DFT results

Compound & Symmetry & Case & Functional & Hole effective mass (harmonic mean over directions) [m_e] & Strain energy per atom [meV per atom] & Direction-averaged in-plane stress σ$_{ip}$ (positive for tension) [GPa] \\
\hline
S1 Se2 Te1 Zn4 & P3m1, No. 156 & (0001) in-plane biaxial strain of +1% & LDA & 0.262 & 1.529 & 1.344 \\